DFT results

| formula | space group | system | method | remark | result |
|---|---|---|---|---|---|
| Nb2GaC | R-3m | - | hybrid DFT (HSE06) | - | density of states within about 0.2 eV of the Fermi level 0.342 states/eV per atom; mean Fermi velocity 6.042 10⁵ m/s |
| ZrPd2Au | I4/mmm | - | PBEsol+DMFT | - | largest lasting moment of a d shell in the paramagnet 0.000 μB; largest instantaneous moment of a d shell 0.726 μB; mass enhancement of the quasiparticles 1.006 |
| Ta10SiGe | C2/m | - | DFT (r2SCAN) | - | bulk modulus 203 GPa |
| Si2Ge3C | Imm2 | - | GFN1-xTB (tight binding) | without LO-TO splitting | highest zone-center phonon 498 cm-1 |
| ScZr4Zn | Cmmm | - | DFT-PBEsol | - | lowest optical phonon at the zone centre (negative if imaginary) 66.03 cm⁻¹ |
| CdAlNO | Pmc21 | fixed ZnAlNO cell | DFT-PBEsol | - | lowest optical phonon at the zone centre (negative if imaginary) 68.90 cm⁻¹; mean electronic relative permittivity 4.936; long-wavelength refractive index (mean over directions) 2.222 |
| Sc2HfIr2 | P-3m1 | +2.25% [11-20] uniaxial strain, lateral dimensions fixed | HSE12s | - | density of states within about 0.2 eV of the Fermi level 0.568 states/eV per atom; energy relative to the unstrained cell 6.861 meV/atom; uniaxial stress, positive in tension 4.821 GPa |
| MgSbAs | Pna21 | - | DFT-PBEsol | - | longitudinal speed of sound in a polycrystal 3.754 km/s; transverse speed of sound in a polycrystal 1.841 km/s; elastic Debye temperature 196.7 K |
| BaMgPt2Al | I-4m2 | - | DFT-PBEsol | - | resistivity times mean free path, ρλ (in the basal plane) 13.74 10⁻¹⁶ Ω m²; resistivity times mean free path, ρλ (along c) 17.00 10⁻¹⁶ Ω m²; Poisson's ratio (Hill average) 0.345; longitudinal speed of sound in a polycrystal 3.668 km/s; transverse speed of sound in a polycrystal 1.785 km/s; elastic Debye temperature 215.8 K |
| CaLa2ZrO6 | R3 | - | mBEEF | - | volume 15.2 Å³/atom |
| RhCd2 | P4/mmm | - | DFT-PBEsol | - | volume 20.3 Å³/atom |
| NaAlPH | P63mc | - | hybrid DFT (HSE06) | - | calculated smallest direct gap 3.803 eV |